DFT results

## Ag5Pd2F12 [P-1]
r2SCAN meta-GGA results
nearest neighbours (Pd–F): 1.95 Å
nearest neighbours (Ag–F): 2.15 Å

## C5H11NO5 [Cc]
r2SCAN+rVV10 results
nearest neighbours (H–O): 0.98 Å
nearest neighbours (H–N): 1.04 Å
nearest neighbours (C–H): 1.09 Å
nearest neighbours (C–O): 1.22 Å

## SrLa8Co4 [I4/m]
r2SCAN meta-GGA results
nearest neighbours (La–Co): 2.65 Å
nearest neighbours (Sr–La): 4.09 Å

## Co6ZnAl5 [Cmmm]
r2SCAN meta-GGA results
nearest neighbours (Co–Al): 2.43 Å
nearest neighbours (Co–Zn): 2.46 Å

## Sc2IrCu [P4/mmm]
r2SCAN meta-GGA results
nearest neighbours (Sc–Cu): 2.79 Å
nearest neighbours (Sc–Ir): 2.79 Å

## Ta5Pd [Cmmm]
r2SCAN meta-GGA results
nearest neighbours (Ta–Ta): 2.77 Å
nearest neighbours (Ta–Pd): 2.81 Å

## C4H7ONICl [P-1]
r2SCAN+rVV10 results
nearest neighbours (C–H): 1.08 Å
nearest neighbours (C–O): 1.26 Å
nearest neighbours (C–N): 1.34 Å
nearest neighbours (O–I): 2.35 Å
nearest neighbours (I–Cl): 2.45 Å

## GaTaCl6 [R-3]
r2SCAN+rVV10 results
nearest neighbours (Ta–Cl): 2.36 Å
nearest neighbours (Ga–Cl): 2.94 Å

## Ce3Y2PuS6 [C2/m]
r2SCAN meta-GGA results
nearest neighbours (Y–S): 2.78 Å
nearest neighbours (Pu–S): 2.81 Å
nearest neighbours (Ce–S): 2.87 Å

## RbScPuCl6 [P-31c]
r2SCAN+rVV10 results
nearest neighbours (Sc–Cl): 2.52 Å
nearest neighbours (Pu–Cl): 2.81 Å
nearest neighbours (Rb–Cl): 3.22 Å

## Ba2CaPaO6 [P21/c]
r2SCAN meta-GGA results
nearest neighbours (Pa–O): 2.14 Å
nearest neighbours (Ca–O): 2.31 Å
nearest neighbours (Ba–O): 2.69 Å

## Heusler Ru2TaGa [Fm-3m]
r2SCAN meta-GGA results
nearest neighbours (Ru–Ga): 2.66 Å
nearest neighbours (Ru–Ta): 2.66 Å